compound & system & theory & remark & result \\
\hline
the gas-phase dissociation La(iPr-fmd)2⁻ → La(iPr-fmd)⁻ + iPr-fmd & iPr-fmd: N,N'-diisopropylformamidinato & ωB97M-V//ωB97X-D3(BJ) & not checked against measurements & dissociation energy at 0 K 4.66 eV \\
gas-phase dissociative electron attachment e⁻ + RhCp(CO)(PH3) → Rh(CO)(PH3) + Cp⁻ & - & ωB97M-V//ωB97X-D3(BJ) & not checked against measurements & thermochemical threshold energy at 0 K 1.63 eV \\
amorphous phase of In-Ga-Zn-O with 1:3:2 cation stoichiometry & O atom (bonded to 3 In and 1 Ga; 3.72 Å from the defect) at an O vacancy holding one H (charge -1; as H on metal; the missing O was bonded to 1 In and 3 Ga; nearest metals Ga at 1.8 Å, Ga at 2.2 Å, In at 2.2 Å, Ga at 2.4 Å and Ga at 3.0 Å) & DFT-r2SCAN & not checked against measurements; a learned potential made the glass; metals trap two of the electrons, and in HSE06 such forms are almost never as stable as charge +1; includes a lasting rearrangement of the glass; without the cell's charged background, about 0.2 eV higher per unit of positive charge; with the core hole its sign may differ & initial-state O 1s binding-energy shift (relative to its element's mean in the defect-free film) -0.10 eV; initial-state O 1s binding-energy shift (relative to the same atom without the defect) -0.30 eV \\
short-circuited Al(111)/wurtzite ZnO(0001)/Al(111) capacitor & 8 cation planes thick, fcc Al strained to fit the film, single domain & RPBE on r²SCAN+rVV10 geometries & the same calculation in r2SCAN+rVV10 missed its lab check; an electrode reconstructed; an interface reacted; sensitive to the k-mesh; carriers spilled into the film in r2SCAN+rVV10, so barriers and fields reflect a pinned band edge, not the interface; includes any change in the interface's bonding & change in the electron barrier on polarization switching (pointing away from the electrode minus toward it) -0.06 eV \\
*NC(O)O → *CO$_2$ + *N over Cu(111) & - & harmonic transition-state theory on r²SCAN+rVV10//rev-vdW-DF2 & the same calculation in rev-vdW-DF2 missed its lab check on barriers & log10 of the forward rate constant in s⁻¹ (200 °C) 7.6; log10 of the forward rate constant in s⁻¹ (300 °C) 8.6; log10 of the forward rate constant in s⁻¹ (400 °C) 9.4; log10 of the backward rate constant in s⁻¹ (300 °C, per site at unit coverages) 9.7 \\
gaseous IrFCl⁺ & quintet, cation of: chlorofluoroiridium & ωB97X-D3(BJ) & - & Hirshfeld charge on the Ir atom 0.96 e; Hirshfeld charge on the F atom -0.12 e; Hirshfeld charge on the Cl atom 0.16 e; Hirshfeld spin population on the Ir atom 3.13; Hirshfeld spin population on the F atom 0.32; Hirshfeld spin population on the Cl atom 0.56 \\
amorphous phase of In-Ga-Zn-O with 3:1:1 cation stoichiometry & O atom (bonded to 4 In; 3.98 Å from the defect) at interstitial H (charge -1; as H on metal; nearest metals Ga at 1.7 Å, In at 1.8 Å, Zn at 2.7 Å, In at 3.2 Å and In at 3.3 Å) & DFT-r2SCAN & not checked against measurements; a learned potential made the glass; usually not the lowest form at this charge; without the cell's charged background, about 0.2 eV higher per unit of positive charge; with the core hole its sign may differ & initial-state O 1s binding-energy shift (relative to its element's mean in the defect-free film) 0.28 eV; initial-state O 1s binding-energy shift (relative to the same atom without the defect) -0.10 eV \\
hydroxylated alpha-phase Al$_2$O$_3$ (0001) with 15.3 × 10¹⁴ bridging OH groups per cm² & Ga atom (bonded to Cl, and to O of the surface) of intact adsorbed GaCl, 0.73 nm⁻² coverage & PBEsol ΔSCF on r²SCAN+rVV10 geometries & not checked against measurements; partly dissociated, with a bond stretched by over 18% & core-level Ga 2p3/2 binding-energy shift (relative to Ga bonded to Cl in gaseous GaCl) -3.78 eV \\